Calculated properties

a collision-limit estimate on PBE0-D3(BJ) gives the gas-phase reaction Ge(OH)2 → Ge(OH) + OH (remark: not checked against measurements) a log10 of an upper bound on the high-pressure rate constant in s⁻¹ (200 °C) of -29.9, a log10 of an upper bound on the high-pressure rate constant in s⁻¹ (300 °C) of -21.6 and a log10 of an upper bound on the high-pressure rate constant in s⁻¹ (400 °C) of -15.8. a collision-limit estimate on CCSD(T)//PBE0-D3(BJ) gives the gas-phase reaction SeMe2 → SeMe + Me (remark: not checked against measurements) a log10 of an upper bound on the high-pressure rate constant in s⁻¹ (200 °C) of -10.8, a log10 of an upper bound on the high-pressure rate constant in s⁻¹ (300 °C) of -5.8 and a log10 of an upper bound on the high-pressure rate constant in s⁻¹ (400 °C) of -2.3. a collision-limit estimate on CCSD(T)//PBE0-D3(BJ) gives the gas-phase reaction PH2(NCO) → PH2 + NCO (remark: not checked against measurements) a log10 of an upper bound on the high-pressure rate constant in s⁻¹ (200 °C) of -20.0, a log10 of an upper bound on the high-pressure rate constant in s⁻¹ (300 °C) of -13.4 and a log10 of an upper bound on the high-pressure rate constant in s⁻¹ (400 °C) of -8.7. a collision-limit estimate on CCSD(T)//PBE0-D3(BJ) gives the gas-phase reaction MoF5(OMe) → MoF5 + OMe (remark: not checked against measurements) a log10 of an upper bound on the high-pressure rate constant in s⁻¹ (200 °C) of -10.3, a log10 of an upper bound on the high-pressure rate constant in s⁻¹ (300 °C) of -5.1 and a log10 of an upper bound on the high-pressure rate constant in s⁻¹ (400 °C) of -1.5. a collision-limit estimate on PBE0-D3(BJ) predicts that the gas-phase reaction BiH2I → BiH2 + I (remark: not checked against measurements) has a log10 of an upper bound on the high-pressure rate constant in s⁻¹ (200 °C) of -6.4, a log10 of an upper bound on the high-pressure rate constant in s⁻¹ (300 °C) of -2.5 and a log10 of an upper bound on the high-pressure rate constant in s⁻¹ (400 °C) of 0.1. a collision-limit estimate on ωB97M(2)//PBE0-D3(BJ) predicts that the gas-phase reaction [Ca(OEt)2]2 → 2 Ca(OEt)2 (remark: not checked against measurements) has a log10 of an upper bound on the high-pressure rate constant in s⁻¹ (200 °C) of -5.8, a log10 of an upper bound on the high-pressure rate constant in s⁻¹ (300 °C) of -1.1 and a log10 of an upper bound on the high-pressure rate constant in s⁻¹ (400 °C) of 2.3. a collision-limit estimate on CCSD(T)//PBE0-D3(BJ) predicts that the gas-phase reaction SnMe3(CH2SiMe3) → SnMe3 + CH2SiMe3 (remark: not checked against measurements) has a log10 of an upper bound on the high-pressure rate constant in s⁻¹ (200 °C) of -13.0, a log10 of an upper bound on the high-pressure rate constant in s⁻¹ (300 °C) of -7.2 and a log10 of an upper bound on the high-pressure rate constant in s⁻¹ (400 °C) of -3.2. a collision-limit estimate on r²SCAN-D4//PBE0-D3(BJ) gives the gas-phase reaction Cu(nacnac)(NCMe) → Cu(nacnac) + MeCN (NCMe: acetonitrile, nacnac: N,N'-dimethyl-2,4-pentanediiminato) (remark: not checked against measurements) a log10 of an upper bound on the high-pressure rate constant in s⁻¹ (200 °C) of 4.8, a log10 of an upper bound on the high-pressure rate constant in s⁻¹ (300 °C) of 6.9 and a log10 of an upper bound on the high-pressure rate constant in s⁻¹ (400 °C) of 8.4. a collision-limit estimate on ωB97M-V//PBE0-D3(BJ) predicts that the gas-phase reaction BiCl2(OMe) → BiCl2 + OMe (remark: not checked against measurements) has a log10 of an upper bound on the high-pressure rate constant in s⁻¹ (200 °C) of -8.5, a log10 of an upper bound on the high-pressure rate constant in s⁻¹ (300 °C) of -3.8 and a log10 of an upper bound on the high-pressure rate constant in s⁻¹ (400 °C) of -0.5. a collision-limit estimate on ωB97M-V//PBE0-D3(BJ) predicts that the gas-phase reaction LaCp3(AsH3) → LaCp3 + AsH3 (remark: not checked against measurements; at the collision or kT/h limit) has a log10 of an upper bound on the high-pressure rate constant in s⁻¹ (300 °C) of 13.1. a collision-limit estimate on PBE0-D3(BJ) gives the gas-phase reaction Fe(triaz)3 → Fe(triaz)2 + triaz (triaz: 1,3-diisopropyltriazenido) (remark: not checked against measurements; the functionals disagree widely; a ground state's spin is unsure) a log10 of an upper bound on the high-pressure rate constant in s⁻¹ (200 °C) of 8.3 and a log10 of an upper bound on the high-pressure rate constant in s⁻¹ (300 °C) of 11.3. a collision-limit estimate on r²SCAN-D4//PBE0-D3(BJ) predicts that the gas-phase reaction CuCl(PF3) → CuCl + PF3 (remark: not checked against measurements) has a log10 of an upper bound on the high-pressure rate constant in s⁻¹ (200 °C) of -3.3, a log10 of an upper bound on the high-pressure rate constant in s⁻¹ (300 °C) of 0.4 and a log10 of an upper bound on the high-pressure rate constant in s⁻¹ (400 °C) of 2.9. a collision-limit estimate on r²SCAN-D4//PBE0-D3(BJ) gives the gas-phase reaction Hf(OMe)4(SMe2) → Hf(OMe)4 + Me2S (remark: not checked against measurements) a log10 of an upper bound on the high-pressure rate constant in s⁻¹ (200 °C) of 12.9. a collision-limit estimate on PBE0-D3(BJ) predicts that the gas-phase reaction Si(CF3)(OMe)3 → Si(CF3)(OMe)2 + OMe (remark: not checked against measurements) has a log10 of an upper bound on the high-pressure rate constant in s⁻¹ (200 °C) of -33.2, a log10 of an upper bound on the high-pressure rate constant in s⁻¹ (300 °C) of -23.9 and a log10 of an upper bound on the high-pressure rate constant in s⁻¹ (400 °C) of -17.4. a collision-limit estimate on r²SCAN-D4//PBE0-D3(BJ) gives the gas-phase reaction SbEt → Sb + Et (remark: not checked against measurements) a log10 of an upper bound on the high-pressure rate constant in s⁻¹ (200 °C) of -3.0, a log10 of an upper bound on the high-pressure rate constant in s⁻¹ (300 °C) of 0.4 and a log10 of an upper bound on the high-pressure rate constant in s⁻¹ (400 °C) of 2.8. a collision-limit estimate on ωB97M(2)//PBE0-D3(BJ) gives the gas-phase reaction Ag(hfac)(C2H4) → Ag(hfac) + C2H4 (hfac: hexafluoroacetylacetonato) (remark: not checked against measurements) a log10 of an upper bound on the high-pressure rate constant in s⁻¹ (200 °C) of 5.4, a log10 of an upper bound on the high-pressure rate constant in s⁻¹ (300 °C) of 7.7 and a log10 of an upper bound on the high-pressure rate constant in s⁻¹ (400 °C) of 9.2. a collision-limit estimate on CCSD(T)//PBE0-D3(BJ) gives the gas-phase reaction HfBr4 → HfBr3 + Br (remark: not checked against measurements) a log10 of an upper bound on the high-pressure rate constant in s⁻¹ (200 °C) of -30.7, a log10 of an upper bound on the high-pressure rate constant in s⁻¹ (300 °C) of -22.3 and a log10 of an upper bound on the high-pressure rate constant in s⁻¹ (400 °C) of -16.4. a collision-limit estimate on r²SCAN-D4//PBE0-D3(BJ) gives the gas-phase reaction Y(iBu)Cl2 → YCl2 + iBu (remark: not checked against measurements) a log10 of an upper bound on the high-pressure rate constant in s⁻¹ (200 °C) of -9.8, a log10 of an upper bound on the high-pressure rate constant in s⁻¹ (300 °C) of -4.7 and a log10 of an upper bound on the high-pressure rate constant in s⁻¹ (400 °C) of -1.0. a collision-limit estimate on ωB97M(2)//PBE0-D3(BJ) predicts that the gas-phase reaction GaCl2(NCO) → GaCl2 + NCO (remark: not checked against measurements) has a log10 of an upper bound on the high-pressure rate constant in s⁻¹ (200 °C) of -26.6, a log10 of an upper bound on the high-pressure rate constant in s⁻¹ (300 °C) of -18.8 and a log10 of an upper bound on the high-pressure rate constant in s⁻¹ (400 °C) of -13.2. a collision-limit estimate on r²SCAN-D4//PBE0-D3(BJ) predicts that the gas-phase reaction LiF → Li + F (remark: not checked against measurements) has a log10 of an upper bound on the high-pressure rate constant in s⁻¹ (200 °C) of -46.2, a log10 of an upper bound on the high-pressure rate constant in s⁻¹ (300 °C) of -35.4 and a log10 of an upper bound on the high-pressure rate constant in s⁻¹ (400 °C) of -27.9. a collision-limit estimate on PBE0-D3(BJ) predicts that the gas-phase reaction YCp3(CO) → YCp3 + CO (remark: not checked against measurements) has a log10 of an upper bound on the high-pressure rate constant in s⁻¹ (200 °C) of 11.8 and a log10 of an upper bound on the high-pressure rate constant in s⁻¹ (300 °C) of 12.8. a collision-limit estimate on r²SCAN-D4//PBE0-D3(BJ) gives the gas-phase reaction Zr(vinyl)Cl3 → ZrCl3 + vinyl (remark: not checked against measurements) a log10 of an upper bound on the high-pressure rate constant in s⁻¹ (200 °C) of -16.0, a log10 of an upper bound on the high-pressure rate constant in s⁻¹ (300 °C) of -10.1 and a log10 of an upper bound on the high-pressure rate constant in s⁻¹ (400 °C) of -5.9. a collision-limit estimate on ωB97M(2)//PBE0-D3(BJ) gives the gas-phase reaction TaCl5(NH2Me) → TaCl5 + MeNH2 (remark: not checked against measurements) a log10 of an upper bound on the high-pressure rate constant in s⁻¹ (200 °C) of 3.3, a log10 of an upper bound on the high-pressure rate constant in s⁻¹ (300 °C) of 5.9 and a log10 of an upper bound on the high-pressure rate constant in s⁻¹ (400 °C) of 7.7. a collision-limit estimate on PBE0-D3(BJ) predicts that the gas-phase reaction [Mg(iPr)2]2 → 2 Mg(iPr)2 (remark: not checked against measurements) has a log10 of an upper bound on the high-pressure rate constant in s⁻¹ (200 °C) of 6.5, a log10 of an upper bound on the high-pressure rate constant in s⁻¹ (300 °C) of 8.8 and a log10 of an upper bound on the high-pressure rate constant in s⁻¹ (400 °C) of 10.4.